1. Bi12IrO24ScY2 in R-3: r²SCAN density 8.25 g/cm3, ΔE vs. competing phases 57 meV atom⁻¹, crystal binding energy relative to isolated atoms 4.57 eV per atom
2. Sr15LaTa7TcO24N8 in P1: r²SCANh calculated energy gap 1.42 eV